AsNbO4 [Pna2_1, orthorhombic] by DFT-PBEsol → volume per atom 13.1 Å^3/atom
ZrSi3O8 [Cmmm, orthorhombic] by DFT-PBEsol → volume per atom 9.1 Å^3/atom
Sb4Bi3Br3 [C2/m] by DFT-PBE → volume per atom 35.1 Å^3/atom
Ga4Te3S [P3m1, trigonal] by PET-OMat-S+D3(BJ) (machine-learned potential) → volume per atom 27.8 Å^3/atom